CuAu-I ordered In₀.₅Ga₀.₅As, In_As defect, In and Ga in alternate (001) planes (the real alloy is mostly random), charge +2 by r2SCAN (remark: such values missed their lab check, which had only other elements; the ground state's spin is unsure; one k-point can split like atoms by about 0.3 eV) → initial-state In 3d core-level shift ΔEB with respect to the perfect crystal for the atom at 0.0 Å from the defect centre 0.81 eV, initial-state Ga 2p core-level shift ΔEB with respect to the perfect crystal for the atom at 2.6 Å from the defect centre -0.09 eV, initial-state Ga 2p core-level shift ΔEB with respect to the perfect crystal for the atom at 2.7 Å from the defect centre 0.27 eV, initial-state chemical shift of the In 3d binding energy with respect to the defect-free host, averaged over 2 atoms located 3.0 Å from the center of the defect 0.79 eV, initial-state In 3d core-level shift ΔEB with respect to the perfect crystal for the atom at 4.6 Å from the defect centre 0.37 eV